Calculated properties

PET-OMAD-S (machine-learned potential) run on YRuGa (P-6m2) finished: G_VRH = 35.77 GPa, Hill Young's modulus E_H = 96.60 GPa, second-order elastic constant C11 = 188.8 GPa, second-order elastic constant C12 = 137.8 GPa, second-order elastic constant C13 = 66.60 GPa, second-order elastic constant C33 = 117.9 GPa
DFT-HSE06 run on cubic ReCu₄In (#216) finished: G_VRH = 48.33 GPa, Hill Young's modulus E_H = 131.8 GPa, second-order elastic constant C11 = 212.3 GPa, second-order elastic constant C12 = 134.6 GPa, second-order elastic constant C44 = 55.90 GPa, ν (Hill average) = 0.363
DFT-PBEsol run on monoclinic Cd₃Hg₃Se₂Te₃S (#8) finished: G_VRH = 13.71 GPa, Hill Young's modulus E_H = 37.44 GPa, highest Gamma-point phonon wavenumber of the calculated cell = 235.7 cm^-1, mixing enthalpy with respect to Cm Cd₃Hg₃Se₂Te₄ and Cm Cd₃Hg₃Se₂S₄ = 10.74 meV per atom, ν (Hill average) = 0.365, aggregate compressional wave velocity V_P = 3.078 km/s
PET-OMat-S (machine-learned potential) run on trigonal Mo₄Si₂CN (#164) finished: G_VRH = 71.18 GPa, Hill Young's modulus E_H = 192.8 GPa, second-order elastic constant C11 = 267.4 GPa, second-order elastic constant C12 = 163.8 GPa, second-order elastic constant C13 = 207.5 GPa, second-order elastic constant C33 = 351.0 GPa
DFT-PBEsol run on trigonal LaAu₂InO₄ (#164) finished: G_VRH = 18.53 GPa, Hill Young's modulus E_H = 52.68 GPa, second-order elastic constant C11 = 134.4 GPa, second-order elastic constant C12 = 76.95 GPa, second-order elastic constant C13 = 96.66 GPa
DFT-PBEsol run on monoclinic Hg₄STe₂Se (#8) finished: G_VRH = 13.13 GPa, Hill Young's modulus E_H = 35.91 GPa, highest Gamma-point phonon wavenumber of the calculated cell = 221.1 cm^-1, mixing enthalpy with respect to Cm Hg₄SSe₃ and Cm Hg₄STe₃ = 4.803 meV per atom, ν (Hill average) = 0.367, aggregate compressional wave velocity V_P = 2.813 km/s
DFT-PBEsol run on orthorhombic Hg₃Zn₂S₅ (#44) finished: G_VRH = 21.73 GPa, Hill Young's modulus E_H = 58.82 GPa, ν (Hill average) = 0.353, aggregate compressional wave velocity V_P = 3.827 km/s, S-wave velocity of the polycrystalline material = 1.822 km/s
SevenNet-0 (machine-learned potential) run on Zn3CdP8 (P1) finished: G_VRH = 14.97 GPa, Hill Young's modulus E_H = 40.69 GPa, highest Gamma-point phonon wavenumber of the calculated cell = 359.8 cm^-1, mixing enthalpy with respect to Pna21 CdP₂ and Pna21 ZnP₂ = 4.187 meV per atom, ν (Hill average) = 0.359, aggregate compressional wave velocity V_P = 4.314 km/s
DFT-PBEsol run on Ba3HfTi2O9 (P-3m1) finished: G_VRH = 111.1 GPa, Hill Young's modulus E_H = 275.2 GPa, second-order elastic constant C11 = 324.6 GPa, second-order elastic constant C12 = 102.1 GPa, second-order elastic constant C13 = 100.6 GPa
rVV10 run on trigonal HfMoS₃Te (#156) finished: G_VRH = 12.70 GPa, Hill Young's modulus E_H = 34.63 GPa, second-order elastic constant C11 = 86.19 GPa, second-order elastic constant C12 = 60.99 GPa, second-order elastic constant C13 = 14.93 GPa, second-order elastic constant C33 = 55.59 GPa
SevenNet-0 (machine-learned potential) run on rhombohedral BaYB₂O₆ (#148) finished: G_VRH = 22.45 GPa, Hill Young's modulus E_H = 60.33 GPa, second-order elastic constant C11 = 126.3 GPa, second-order elastic constant C12 = 58.95 GPa, second-order elastic constant C13 = 48.95 GPa, second-order elastic constant C33 = 61.62 GPa
MACE-MPA-0 (machine-learned potential) run on tetragonal TiMnAlGa (#139) finished: G_VRH = 65.24 GPa, Hill Young's modulus E_H = 165.9 GPa, highest Gamma-point phonon wavenumber of the calculated cell = 277.2 cm^-1, mixing enthalpy with respect to P4/mmm TiMnAl₂ and P4/mmm TiMnGa₂ = 0.023 meV per atom, ν (Hill average) = 0.271, aggregate compressional wave velocity V_P = 6.094 km/s
PET-OMAD-S (machine-learned potential) run on orthorhombic Ag₂HgSnS₂Se₂ (#42) finished: G_VRH = 14.00 GPa, Hill Young's modulus E_H = 38.67 GPa, ν (Hill average) = 0.381, aggregate compressional wave velocity V_P = 3.443 km/s, S-wave velocity of the polycrystalline material = 1.509 km/s, Debye temperature from elastic constants = 172.2 K
MACE-MPA-0 (machine-learned potential) run on YMn2In (R3m) finished: G_VRH = 40.61 GPa, Hill Young's modulus E_H = 104.0 GPa, second-order elastic constant C11 = 136.0 GPa, second-order elastic constant C12 = 61.82 GPa, second-order elastic constant C13 = 50.23 GPa, second-order elastic constant C33 = 116.4 GPa
DFT-PBEsol run on monoclinic Hg₂Ge₂P₃As (#5) finished: G_VRH = 35.33 GPa, Hill Young's modulus E_H = 90.93 GPa, ν (Hill average) = 0.287, aggregate compressional wave velocity V_P = 4.266 km/s, S-wave velocity of the polycrystalline material = 2.332 km/s, Debye temperature from elastic constants = 272.9 K
DFT-PBEsol run on LuAlO3 (Imma) finished: G_VRH = 100.7 GPa, Hill Young's modulus E_H = 259.2 GPa, ν (Hill average) = 0.287, aggregate compressional wave velocity V_P = 6.347 km/s, S-wave velocity of the polycrystalline material = 3.471 km/s
PET-OMAD-S (machine-learned potential) run on rhombohedral Ca₂Rh₃Sb (#166) finished: G_VRH = 47.48 GPa, Hill Young's modulus E_H = 125.2 GPa, second-order elastic constant C11 = 179.7 GPa, second-order elastic constant C12 = 61.02 GPa, second-order elastic constant C13 = 88.72 GPa, second-order elastic constant C33 = 209.7 GPa
HISS run on orthorhombic Fr₂CuAgS₄ (#38) finished: G_VRH = 5.69 GPa, Hill Young's modulus E_H = 15.38 GPa, highest Gamma-point phonon wavenumber of the calculated cell = 414.8 cm^-1, ν (Hill average) = 0.350, aggregate compressional wave velocity V_P = 2.458 km/s, S-wave velocity of the polycrystalline material = 1.180 km/s
MACE-MPA-0 (machine-learned potential) run on tetragonal Fe₆SnGe (#123) finished: G_VRH = 57.35 GPa, Hill Young's modulus E_H = 152.9 GPa, second-order elastic constant C11 = 192.4 GPa, second-order elastic constant C12 = 129.6 GPa, second-order elastic constant C13 = 138.5 GPa, second-order elastic constant C33 = 173.5 GPa
PET-OMAD-S (machine-learned potential) run on trigonal BeCd₂Se₃ (#156) finished: G_VRH = 19.08 GPa, Hill Young's modulus E_H = 51.38 GPa, second-order elastic constant C11 = 76.49 GPa, second-order elastic constant C12 = 39.54 GPa, second-order elastic constant C13 = 41.05 GPa, second-order elastic constant C33 = 115.0 GPa
PET-OMat-S (machine-learned potential) run on PtPdSn (C2/m) finished: G_VRH = 36.72 GPa, Hill Young's modulus E_H = 100.9 GPa, ν (Hill average) = 0.374, aggregate compressional wave velocity V_P = 3.709 km/s, S-wave velocity of the polycrystalline material = 1.666 km/s, Debye temperature from elastic constants = 215.2 K
MACE-MPA-0 (machine-learned potential) run on tetragonal AgCu₅ (#123) finished: G_VRH = 41.27 GPa, Hill Young's modulus E_H = 111.0 GPa, second-order elastic constant C11 = 186.5 GPa, second-order elastic constant C12 = 67.85 GPa, second-order elastic constant C13 = 109.4 GPa, second-order elastic constant C33 = 132.4 GPa
PET-OMat-S (machine-learned potential) run on Ta2Ti3CN4 (P-6m2) finished: G_VRH = 169.0 GPa, Hill Young's modulus E_H = 419.9 GPa, second-order elastic constant C11 = 510.5 GPa, second-order elastic constant C12 = 133.7 GPa, second-order elastic constant C13 = 121.6 GPa, second-order elastic constant C33 = 689.5 GPa
DFT-PBEsol run on orthorhombic Mg₂La₃Zn (#65) finished: G_VRH = 22.62 GPa, Hill Young's modulus E_H = 57.31 GPa, direction-averaged Drude plasma frequency = 3.503 eV, direction-averaged ρλ = 15.37 10⁻¹⁶ Ω m², ν (Hill average) = 0.267, aggregate compressional wave velocity V_P = 3.688 km/s